Computed values

DFT-PBEsol predicts that a neutral Al vacancy in AlGaN2 (P3m1) (36 atoms per supercell) has a net spin moment of the cell of 3 μB and a largest spin moment on one atom of 0.445 μB.

DFT-PBEsol predicts that a neutral Fe-on-P antisite defect in schreibersite (Fe3P) (32 atoms per supercell) has a density of states within about 0.4 eV of the Fermi level of 1.042 states/eV per atom, a spin polarisation near the Fermi level of -13.35 %, a net spin moment of the cell of 40.13 μB and a largest spin moment on one atom of 2.083 μB.